Relaxed structures from a DFT study of a Si vacancy near the interface of SiO2 on 4H-SiC(1-100)

They can include metastable forms and reference structures, such as a clean host or a free molecule. Learned potentials proposed many of the starting structures, and made any amorphous part.

A periodic cell (C80H4O69Si111, charge -1, net moment 3 μB), relaxed in r2SCAN:
264
Lattice="12.3112 0 0 0 10.0772 0 -0.1149 0.7693 25.09" pbc="T T T"
Si 7.626 5.165 0.192
Si 4.532 5.273 0.182
C 7.764 7.071 0.216
C 1.494 7.179 0.245
C 4.612 7.189 0.16
H 3.045 10.03 0.19
Si 1.482 5.288 0.323
Si 10.751 5.141 0.359
C 10.745 7.034 0.38
Si 3.031 2.778 1.132
C 9.154 4.539 1.135
C 6.079 4.574 1.059
Si 3.061 7.76 1.142
Si 6.166 7.77 1.072
Si 12.298 2.647 1.171
Si 6.101 2.689 1.155
Si 9.188 2.694 1.24
C 12.303 4.533 1.181
C 3.038 4.673 1.19
Si 9.217 7.756 1.212
Si 12.285 7.757 1.196
C 3.049 9.627 1.212
C 12.238 9.635 1.206
C 6.171 9.653 1.183
C 9.195 9.651 1.196
Si 4.594 0.201 2.048
C 1.533 2.084 2.039
C 4.555 2.099 2.016
Si 1.504 0.192 2.059
Si 7.671 0.188 2.117
Si 10.727 0.184 2.115
C 7.638 2.084 2.083
C 10.746 2.079 2.082
Si 6.114 5.215 2.891
Si 9.183 5.209 2.93
C 3.058 7.135 2.927
C 6.152 7.115 2.867
Si 3.049 5.246 2.96
Si 12.286 5.197 2.961
C 9.21 7.106 2.959
C 12.289 7.099 2.951
Si 1.517 2.702 3.832
Si 4.573 2.706 3.816
Si 7.657 2.702 3.85
C 1.515 4.593 3.849
C 4.588 4.598 3.816
C 7.648 4.591 3.814
C 10.73 4.588 3.824
Si 1.517 7.744 3.839
Si 7.669 7.734 3.832
Si 4.605 7.75 3.803
C 1.503 9.632 3.834
C 4.594 9.639 3.831
Si 10.745 2.699 3.851
Si 10.751 7.729 3.853
C 7.677 9.622 3.874
C 10.74 9.618 3.867
Si 3.039 0.184 4.734
Si 6.127 0.185 4.734
Si 12.284 0.184 4.74
C 3.047 2.078 4.711
C 6.115 2.078 4.705
C 9.205 2.077 4.733
C 12.285 2.08 4.717
Si 9.219 0.181 4.77
Si 1.505 5.219 5.632
Si 4.587 5.222 5.602
Si 7.664 5.221 5.606
Si 10.74 5.218 5.613
C 1.514 7.115 5.615
C 4.598 7.122 5.585
C 7.672 7.116 5.604
C 10.747 7.11 5.618
Si 3.032 2.696 6.499
Si 6.125 2.7 6.481
Si 9.224 2.696 6.524
Si 12.278 2.696 6.508
C 3.051 4.59 6.506
C 6.121 4.589 6.478
C 9.208 4.589 6.495
C 12.269 4.589 6.505
Si -0.03 7.738 6.514
Si 3.055 7.741 6.502
Si 6.135 7.742 6.492
Si 9.214 7.743 6.512
C -0.029 9.622 6.501
C 3.025 9.627 6.523
C 6.132 9.63 6.503
C 9.238 9.629 6.549
C 4.586 2.073 7.338
C 1.496 2.073 7.366
C 7.668 2.075 7.364
C 10.759 2.081 7.415
Si 1.462 10.268 7.431
Si 4.579 10.258 7.377
Si 7.683 10.262 7.394
Si 10.8 10.272 7.453
Si 3.042 5.214 8.3
Si 6.121 5.217 8.253
Si 9.217 5.222 8.281
Si 12.26 5.222 8.293
C -0.038 7.108 8.286
C 3.062 7.117 8.278
C 6.144 7.115 8.259
C 9.212 7.123 8.279
Si 4.57 2.692 9.096
Si 7.684 2.697 9.137
C 7.659 4.59 9.108
C 4.564 9.615 9.137
Si 1.361 2.698 9.187
C 1.482 4.607 9.157
C 4.602 4.586 9.178
C 10.731 4.631 9.22
Si 1.5 7.725 9.164
Si 4.614 7.732 9.153
Si 7.682 7.749 9.164
Si 10.746 7.732 9.198
C 7.711 9.632 9.159
Si 10.875 2.726 9.26
C 1.332 9.623 9.251
C 10.928 9.632 9.27
C 3.021 2.04 9.916
C 6.109 2.069 9.961
C 9.217 2.075 10.025
Si 2.993 10.234 10.025
Si 6.128 10.266 10.005
C -0.023 9.807 10.05
Si 9.284 10.281 10.06
Si 1.476 5.228 10.921
Si 7.651 5.229 10.854
C 1.527 7.114 10.932
C 4.663 7.109 10.938
C 7.681 7.129 10.947
Si 4.642 5.213 10.99
Si 10.723 5.254 11.023
C 10.709 7.141 11.002
Si 3.005 2.694 11.61
C -0.016 9.64 11.635
Si 6.068 2.672 11.712
C 3.026 4.582 11.749
Si 9.228 2.681 11.789
C 9.126 4.558 11.78
Si 3.106 7.694 11.778
Si -0.022 7.759 11.777
Si 6.171 7.799 11.835
C 3.074 9.565 11.792
C 6.138 9.672 11.771
C 9.221 9.684 11.831
Si -0.007 2.789 11.887
C 6.207 4.546 11.866
C -0.048 4.687 11.948
Si 9.18 7.811 11.878
C 4.513 2.09 12.581
C 7.611 2.117 12.627
Si 1.535 10.237 12.59
Si 4.583 10.281 12.646
C 1.6 2.054 12.662
C 10.749 2.079 12.705
Si 7.657 10.332 12.666
Si 10.792 10.293 12.677
O 8.701 4.938 13.157
O 3.281 6.918 13.234
O -0.041 7.152 13.309
Si 7.159 4.436 13.523
Si 2.984 5.326 13.45
O 6.377 7.496 13.469
O 8.972 7.559 13.515
Si 0.087 5.547 13.614
H 10.691 2.412 13.752
O 7.313 2.826 13.89
O 2.144 2.447 14.005
Si 3.775 2.759 14.12
O 1.599 9.655 14.117
H 4.605 9.823 14.054
O 1.56 5.247 14.208
O 7.62 9.725 14.187
O 10.918 9.769 14.242
O 4 4.394 14.325
Si 7.653 8.096 14.33
O 11.381 5.163 14.813
O 6.657 5.11 14.874
O 4.274 2.095 15.486
Si 1.734 9.009 15.587
O 2.776 7.759 15.708
Si 11.195 9.429 15.806
O 7.638 7.827 15.93
O 0.229 8.528 15.977
Si 11.335 4.736 16.366
Si 6.106 5.184 16.383
O 5.064 6.429 16.424
O 11.002 3.155 16.457
O 9.937 8.742 16.534
O 2.289 10.143 16.631
O 11.509 0.674 16.672
Si 3.972 7.543 16.793
Si 4.208 2.86 16.907
O 5.486 3.82 17.003
O 2.951 3.87 17.059
O 0.451 4.964 17.143
O 10.127 5.508 17.096
O 4.607 9.043 17.062
Si 8.509 8.393 17.21
O 7.407 5.329 17.287
Si 11.69 2.054 17.42
O 0.926 2.446 17.69
Si 3.558 10.174 17.653
Si 1.536 3.945 17.814
O 4.148 1.588 17.921
O 7.779 9.678 17.944
Si 8.798 5.585 18.012
O 3.251 7.109 18.189
O 8.695 7.2 18.334
O 11.031 2.101 18.893
O 8.893 4.406 19.147
O 3.116 9.606 19.113
O 1.835 4.343 19.355
Si 3.312 8.041 19.515
Si 8.015 10.227 19.485
O 9.584 9.803 19.622
O 7.89 1.813 19.769
O 4.796 7.837 20.123
Si 8.563 3.278 20.3
O 2.076 7.626 20.448
O 11.683 8.166 20.356
Si 11.284 2.163 20.493
O 7.007 9.338 20.457
Si 10.664 9.387 20.747
Si 1.218 4.345 20.849
O 11.533 0.654 21.041
O 0.209 3.086 20.964
O 0.399 5.742 21.042
O 9.918 2.816 21.063
Si 0.611 7.352 21.064
Si 6.094 8.093 21.05
O 6.912 6.692 21.222
O 7.784 4.2 21.428
O 2.432 4.146 21.941
O 9.67 8.999 21.953
Si 7.787 5.67 22.153
O 9.227 6.451 22.333
O 5.481 8.355 22.518
O 0.627 7.894 22.573
Si 9.369 7.907 23.074
O 2.935 8.968 23.123
Si 2.739 4.506 23.493
Si 4.474 8.928 23.624
O 7.306 5.486 23.706
Si 1.405 8.787 23.655
O 0.762 10.299 23.692
O 4.091 5.418 23.755
O 4.967 10.492 23.757
O 7.645 0.895 23.877
O 10.491 0.867 23.904
O 1.454 5.421 23.908
O 7.994 8.248 23.911
H 10.688 5.498 24.037
O 10.65 8.125 24.049
Si 11.981 1.033 24.58
Si 6.172 1.114 24.579
Si 9.069 1.202 24.621
O 2.858 3.26 24.569
O -0.093 2.653 24.776
O 5.962 2.724 24.761
O 9.077 2.825 24.826

A periodic cell (C80H4O69Si111, charge +2), relaxed in HSE06:
264
Lattice="12.3112 0 0 0 10.0772 0 -0.1149 0.7693 25.09" pbc="T T T"
Si 7.635 5.166 0.192
Si 4.54 5.272 0.182
C 7.78 7.072 0.219
C 4.626 7.186 0.172
H 3.051 10.022 0.201
Si 1.493 5.288 0.328
C 1.506 7.177 0.258
Si 10.761 5.14 0.364
C 10.756 7.032 0.38
Si 3.042 2.781 1.129
C 9.164 4.539 1.149
C 6.089 4.572 1.07
Si 3.075 7.754 1.137
Si 6.184 7.765 1.068
Si -0.001 2.645 1.179
Si 6.114 2.688 1.157
Si 9.201 2.695 1.25
C 0.001 4.53 1.195
C 3.048 4.672 1.202
Si 9.232 7.752 1.216
Si 12.296 7.753 1.192
C 3.062 9.622 1.225
C 6.192 9.649 1.193
C 9.215 9.649 1.216
C 12.252 9.633 1.224
Si 4.615 0.198 2.033
C 4.564 2.095 2.022
Si 1.515 0.189 2.056
Si 7.69 0.186 2.115
Si 10.745 0.183 2.121
C 1.545 2.081 2.053
C 7.65 2.082 2.093
C 10.76 2.076 2.101
Si 6.127 5.211 2.882
Si 9.194 5.208 2.925
C 3.072 7.132 2.936
C 6.172 7.111 2.875
Si 3.06 5.244 2.956
Si 12.295 5.195 2.956
C -0.01 7.095 2.961
C 9.229 7.104 2.973
Si 1.529 2.701 3.822
Si 4.587 2.703 3.802
Si 7.667 2.704 3.841
Si 10.755 2.701 3.849
C 4.598 4.591 3.82
C 7.66 4.591 3.822
C 10.742 4.587 3.837
Si 1.53 7.736 3.826
Si 4.626 7.742 3.785
Si 7.688 7.731 3.826
Si 10.768 7.725 3.848
C 1.518 9.626 3.85
C 4.622 9.631 3.822
C 1.524 4.589 3.858
C 7.703 9.62 3.883
C 10.764 9.616 3.896
Si -0.004 0.185 4.74
Si 3.074 0.176 4.686
Si 6.152 0.182 4.713
C -0.014 2.077 4.735
C 3.055 2.067 4.716
C 6.126 2.074 4.704
C 9.216 2.079 4.742
Si 9.237 0.184 4.769
Si 1.513 5.215 5.618
Si 4.602 5.212 5.585
Si 7.672 5.226 5.593
Si 10.744 5.222 5.602
C 1.525 7.11 5.622
C 4.621 7.109 5.581
C 7.695 7.119 5.614
C 10.765 7.112 5.632
Si 3.059 2.688 6.473
Si 6.136 2.699 6.458
Si 9.209 2.714 6.497
Si 12.276 2.704 6.489
C 3.053 4.575 6.507
C 6.129 4.584 6.475
C 9.214 4.603 6.505
C 12.278 4.594 6.518
Si -0.017 7.727 6.504
Si 3.084 7.71 6.464
Si 6.156 7.736 6.476
Si 9.234 7.747 6.511
C 3.091 9.601 6.48
C 6.168 9.623 6.49
C 0.003 9.614 6.57
C 9.269 9.638 6.571
C 4.596 2.061 7.329
Si 1.576 10.245 7.313
Si 4.631 10.248 7.337
C 1.495 2.035 7.381
C 7.67 2.08 7.366
C 10.755 2.105 7.412
Si 7.698 10.266 7.382
Si 10.803 0.23 7.466
Si 6.122 5.213 8.233
C 6.163 7.105 8.249
Si 3.043 5.164 8.287
Si 9.214 5.235 8.278
Si 12.252 5.207 8.294
C -0.023 7.148 8.31
C 3.085 7.084 8.261
C 9.249 7.151 8.303
Si 1.431 2.6 9.148
Si 4.578 2.683 9.07
Si 7.641 2.717 9.12
C 7.653 4.603 9.106
Si 1.564 7.655 9.124
Si 4.647 7.705 9.139
C 4.615 9.589 9.095
Si 10.711 2.695 9.189
C 1.446 4.518 9.172
C 4.596 4.572 9.173
C 10.729 4.591 9.236
Si 7.686 7.742 9.166
Si 10.758 7.786 9.242
C 7.705 9.63 9.155
C 10.928 9.752 9.349
C 3.009 1.993 9.9
Si 3.083 10.185 9.941
C 6.089 2.063 9.956
C 9.161 2.092 10.039
Si 6.132 10.263 9.998
Si 9.184 10.308 10.099
C 12.179 1.857 10.177
C 11.87 0.35 10.327
Si 1.449 5.217 10.916
Si 7.623 5.237 10.851
C 4.649 7.108 10.922
C 7.659 7.136 10.946
C 1.495 7.151 10.898
Si 4.631 5.212 10.979
Si 10.688 5.253 11.033
C 10.673 7.147 11.005
Si 3.006 2.696 11.6
C 12.206 9.744 11.632
Si 6.041 2.681 11.706
C 3.006 4.59 11.722
Si 12.235 7.8 11.737
C 3.001 9.561 11.706
Si 9.169 2.705 11.81
C 9.091 4.575 11.795
Si 3.092 7.689 11.753
Si 6.151 7.801 11.841
C 6.097 9.676 11.755
C 6.183 4.549 11.852
C 12.236 4.651 11.927
Si 9.134 7.818 11.896
C 9.173 9.702 11.853
Si -0.049 2.741 11.979
C 4.48 2.092 12.564
C 7.568 2.125 12.638
Si 1.507 10.261 12.596
Si 4.533 10.287 12.6
C 1.59 2.068 12.659
Si 7.592 10.338 12.688
C 10.685 2.108 12.757
Si 10.674 10.33 12.8
O 8.666 4.95 13.142
O 3.256 6.927 13.196
O -0.052 7.165 13.244
Si 2.966 5.339 13.435
Si 7.124 4.454 13.53
O 6.357 7.511 13.462
O 8.937 7.577 13.517
Si 0.059 5.566 13.614
H 10.605 2.486 13.786
O 2.109 2.509 13.933
O 7.276 2.838 13.868
H 4.487 9.792 13.99
Si 3.75 2.781 14.118
O 1.6 9.633 14.08
O 1.538 5.268 14.163
O 7.566 9.732 14.191
O 3.981 4.406 14.284
O 10.863 9.774 14.302
Si 7.621 8.104 14.357
O 11.369 5.183 14.806
O 6.605 5.13 14.852
O 4.222 2.105 15.466
Si 1.737 9.005 15.589
O 2.771 7.754 15.69
O 7.629 7.842 15.939
O 0.224 8.536 15.947
Si 11.179 9.424 15.881
O 11.023 3.143 16.416
Si 11.333 4.731 16.374
Si 6.091 5.185 16.388
O 5.048 6.424 16.422
O 9.927 8.716 16.568
O 2.294 10.148 16.598
O 11.5 0.673 16.705
Si 3.96 7.54 16.8
Si 4.194 2.857 16.911
O 5.48 3.806 16.961
O 4.595 9.04 17.032
O 2.945 3.868 17.059
O 0.456 4.96 17.122
O 10.121 5.481 17.101
O 7.42 5.311 17.236
Si 8.492 8.383 17.25
Si 11.688 2.069 17.434
Si 3.557 10.165 17.643
O 0.925 2.45 17.676
Si 1.532 3.946 17.824
O 4.154 1.575 17.894
Si 8.785 5.558 18.014
O 7.769 9.667 17.964
O 3.239 7.119 18.187
O 8.672 7.169 18.334
O 11.028 2.14 18.894
O 8.851 4.386 19.141
O 3.11 9.606 19.092
O 1.819 4.342 19.358
Si 3.305 8.048 19.519
Si 8.001 10.227 19.509
O 9.566 9.796 19.64
O 7.872 1.806 19.786
O 4.785 7.842 20.126
Si 8.539 3.271 20.312
O 2.067 7.65 20.446
O 11.681 8.181 20.375
Si 11.272 2.183 20.501
O 6.993 9.333 20.467
Si 10.658 9.398 20.76
Si 1.21 4.352 20.858
O 11.517 0.672 21.035
O 0.193 3.103 20.976
O 0.409 5.756 21.047
O 9.902 2.824 21.063
Si 0.609 7.364 21.069
Si 6.083 8.09 21.053
O 6.9 6.692 21.236
O 7.774 4.204 21.436
O 2.426 4.148 21.948
O 9.679 9.006 21.978
Si 7.777 5.67 22.158
O 9.213 6.453 22.356
O 5.479 8.355 22.523
O 0.641 7.894 22.585
Si 9.37 7.906 23.082
O 2.945 8.979 23.152
Si 2.742 4.503 23.494
Si 4.485 8.933 23.626
O 7.307 5.485 23.72
Si 1.415 8.789 23.657
O 0.774 10.297 23.717
O 4.092 5.412 23.772
O 4.984 10.49 23.779
O 7.666 0.897 23.899
O 10.507 0.863 23.93
O 1.462 5.411 23.928
O 8.007 8.253 23.945
H 10.694 5.488 24.046
O 10.647 8.109 24.069
Si 11.995 1.033 24.589
Si 6.191 1.114 24.582
Si 9.087 1.205 24.632
O 2.864 3.261 24.581
O -0.081 2.648 24.8
O 5.976 2.72 24.778
O 9.1 2.823 24.847

A periodic cell (C80H4O69Si111, charge +1, net moment 1 μB), relaxed in HSE06:
264
Lattice="12.3112 0 0 0 10.0772 0 -0.1149 0.7693 25.09" pbc="T T T"
Si 7.639 5.164 0.196
Si 4.543 5.27 0.186
C 7.784 7.069 0.219
C 4.629 7.184 0.172
H 3.053 10.02 0.2
Si 1.495 5.286 0.332
C 1.508 7.175 0.259
Si 10.763 5.138 0.369
C 10.759 7.03 0.382
Si 3.044 2.778 1.133
C 9.167 4.536 1.149
C 6.092 4.569 1.069
Si 3.077 7.752 1.142
Si 6.188 7.763 1.071
Si 0.001 2.642 1.183
Si 6.117 2.685 1.159
C 0.004 4.528 1.196
C 3.051 4.67 1.202
Si 9.235 7.75 1.219
Si 12.298 7.751 1.197
C 3.064 9.62 1.223
C 6.195 9.647 1.192
C 9.219 9.646 1.217
C 12.255 9.63 1.225
Si 9.205 2.691 1.253
Si 4.617 0.195 2.035
C 4.567 2.093 2.02
Si 1.518 0.186 2.061
Si 7.693 0.183 2.118
Si 10.748 0.18 2.128
C 1.548 2.078 2.052
C 7.654 2.079 2.093
C 10.763 2.074 2.102
Si 6.13 5.208 2.886
Si 9.198 5.205 2.93
C 3.074 7.129 2.935
C 6.174 7.108 2.873
Si -0.013 5.192 2.961
Si 3.062 5.241 2.959
C -0.007 7.092 2.961
C 9.232 7.101 2.971
Si 1.53 2.697 3.828
Si 4.589 2.699 3.806
Si 7.671 2.7 3.845
C 4.601 4.588 3.818
C 7.662 4.588 3.82
C 10.744 4.584 3.837
Si 1.532 7.734 3.831
Si 4.628 7.739 3.788
Si 7.691 7.729 3.829
C 1.521 9.623 3.847
C 4.624 9.629 3.819
Si 10.758 2.697 3.855
C 1.527 4.586 3.857
Si 10.77 7.723 3.854
C 7.706 9.617 3.88
C 10.767 9.613 3.896
Si 3.075 0.173 4.691
Si 6.154 0.179 4.715
C -0.011 2.074 4.736
C 3.059 2.065 4.713
C 6.129 2.071 4.701
C 9.219 2.076 4.742
Si 0.001 0.181 4.752
Si 9.239 0.18 4.775
Si 1.515 5.211 5.622
Si 4.604 5.208 5.588
Si 7.676 5.222 5.597
Si 10.747 5.218 5.608
C 1.527 7.107 5.62
C 4.624 7.105 5.577
C 7.697 7.115 5.61
C 10.767 7.109 5.631
Si 3.057 2.682 6.478
Si 6.14 2.695 6.461
Si 9.218 2.707 6.507
Si 12.279 2.694 6.501
C -0.03 4.589 6.517
C 3.055 4.572 6.504
C 6.131 4.581 6.472
C 9.217 4.599 6.504
Si -0.014 7.728 6.509
Si 3.087 7.71 6.465
Si 6.158 7.733 6.476
Si 9.235 7.747 6.514
C 3.093 9.599 6.475
C 6.169 9.62 6.484
C 0.009 9.613 6.566
C 9.267 9.635 6.565
C 4.6 2.058 7.324
Si 1.581 10.232 7.341
Si 4.632 10.244 7.336
C 1.503 2.031 7.381
C 7.673 2.077 7.364
C 10.759 2.097 7.419
Si 7.698 10.262 7.387
Si 10.805 10.289 7.484
Si 6.123 5.212 8.234
C 6.163 7.103 8.245
Si 3.042 5.166 8.288
Si 9.217 5.239 8.28
Si 12.255 5.21 8.297
C -0.02 7.146 8.305
C 3.087 7.084 8.256
C 9.246 7.151 8.298
Si 4.578 2.68 9.069
Si 7.649 2.713 9.124
C 7.654 4.601 9.102
Si 1.564 7.667 9.118
Si 4.647 7.705 9.135
C 4.611 9.588 9.091
Si 1.419 2.598 9.158
Si 10.721 2.697 9.21
C 1.453 4.524 9.165
C 4.598 4.571 9.168
C 10.728 4.6 9.231
Si 7.685 7.75 9.163
Si 10.759 7.809 9.233
C 7.689 9.633 9.153
C 10.875 9.743 9.332
C 3.015 1.992 9.888
Si 3.072 10.183 9.928
C 6.09 2.063 9.951
C 9.162 2.091 10.036
Si 6.13 10.261 9.991
Si 9.205 10.295 10.081
C 12.193 1.901 10.165
C 11.89 0.354 10.318
Si 7.627 5.239 10.847
Si 1.447 5.223 10.908
C 4.651 7.107 10.917
C 7.661 7.137 10.942
C 1.497 7.154 10.892
Si 4.631 5.212 10.973
Si 10.691 5.265 11.028
C 10.681 7.158 11
Si 2.999 2.69 11.588
Si 6.041 2.679 11.7
C 3.005 4.587 11.715
Si 3.091 7.69 11.744
Si 12.241 7.824 11.745
C 3.002 9.56 11.696
C 12.19 9.735 11.695
Si 9.175 2.7 11.805
C 6.182 4.549 11.846
C 9.093 4.575 11.79
Si 6.154 7.804 11.833
C 6.096 9.677 11.75
Si 12.249 2.743 11.949
C 12.238 4.66 11.923
Si 9.142 7.831 11.887
C 9.17 9.706 11.85
C 1.582 2.063 12.639
C 4.477 2.091 12.557
C 7.567 2.128 12.634
Si 1.492 10.247 12.583
Si 4.529 10.285 12.586
C 10.687 2.108 12.746
Si 7.6 10.34 12.677
Si 10.704 10.318 12.784
O 8.665 4.95 13.14
O 3.255 6.925 13.19
O -0.046 7.166 13.248
Si 2.963 5.336 13.424
Si 7.124 4.452 13.518
O 6.357 7.51 13.457
O 8.939 7.577 13.512
Si 0.062 5.566 13.602
H 10.607 2.487 13.773
O 2.1 2.507 13.919
O 7.271 2.84 13.867
H 4.483 9.792 13.977
Si 3.738 2.777 14.102
O 1.624 9.65 14.087
O 1.54 5.267 14.164
O 7.557 9.734 14.185
O 3.975 4.402 14.282
Si 7.623 8.108 14.343
O 10.817 9.812 14.332
O 6.604 5.131 14.844
O 11.375 5.184 14.805
O 4.201 2.103 15.46
Si 1.732 9.013 15.582
O 2.764 7.758 15.695
O 7.633 7.844 15.931
O 0.218 8.551 15.94
Si 11.168 9.435 15.879
O 11.025 3.142 16.42
Si 11.332 4.73 16.365
Si 6.086 5.183 16.373
O 5.045 6.425 16.423
O 9.935 8.709 16.593
O 2.288 10.146 16.611
O 11.493 0.664 16.744
Si 3.956 7.542 16.794
Si 4.186 2.858 16.898
O 5.471 3.805 16.95
O 4.595 9.04 17.034
O 2.94 3.871 17.066
O 0.448 4.961 17.131
O 10.116 5.474 17.098
O 7.411 5.301 17.234
Si 8.491 8.377 17.242
Si 11.684 2.07 17.441
Si 3.557 10.168 17.641
O 0.922 2.451 17.691
Si 1.527 3.948 17.827
O 4.154 1.578 17.889
Si 8.778 5.554 18.005
O 7.767 9.661 17.967
O 3.242 7.121 18.187
O 8.659 7.162 18.332
O 11.023 2.16 18.903
O 8.846 4.385 19.139
O 3.122 9.611 19.098
O 1.816 4.345 19.363
Si 3.31 8.051 19.516
Si 8.001 10.224 19.507
O 9.567 9.8 19.644
O 7.872 1.805 19.787
O 4.789 7.84 20.126
Si 8.537 3.272 20.31
O 2.073 7.654 20.446
O 11.687 8.189 20.376
Si 11.269 2.192 20.506
O 6.995 9.334 20.472
Si 10.661 9.402 20.761
Si 1.209 4.357 20.862
O 11.516 0.679 21.037
O 0.189 3.112 20.987
O 0.41 5.762 21.049
O 9.897 2.828 21.07
Si 0.615 7.371 21.07
Si 6.085 8.089 21.055
O 6.902 6.692 21.239
O 7.77 4.204 21.435
O 2.427 4.152 21.951
O 9.684 9.003 21.978
Si 7.779 5.67 22.16
O 9.216 6.452 22.351
O 5.478 8.353 22.524
O 0.646 7.899 22.586
Si 9.374 7.904 23.084
O 2.948 8.982 23.154
Si 2.744 4.504 23.498
Si 4.487 8.931 23.631
O 7.312 5.484 23.721
Si 1.418 8.79 23.663
O 0.776 10.298 23.718
O 4.094 5.412 23.772
O 4.99 10.488 23.777
O 7.67 0.895 23.9
O 10.51 0.861 23.93
O 1.463 5.414 23.929
O 8.009 8.248 23.942
H 10.696 5.49 24.048
O 10.651 8.105 24.069
Si 11.997 1.032 24.594
Si 6.196 1.111 24.585
Si 9.091 1.202 24.637
O 2.865 3.261 24.581
O -0.079 2.647 24.8
O 5.98 2.718 24.777
O 9.103 2.821 24.847
